Calculated properties

Within HSE06 on r2SCAN geometries, an In atom (bonded to 5 O and 1 H; to 6 O without the defect; 2.11 Å from the defect) at interstitial H (charge -1; as H on metal; nearest metals Ga at 1.7 Å, In at 2.1 Å, Ga at 2.5 Å, Ga at 3.1 Å and Ga at 3.4 Å) in amorphous InGaO_x (In/Ga = 1/2) (remark: such values missed their lab check, which had only other elements; a learned potential made the glass; usually not the lowest form at this charge) is found to have a quadrupole coupling C_Q of ¹¹⁵In of -300 MHz.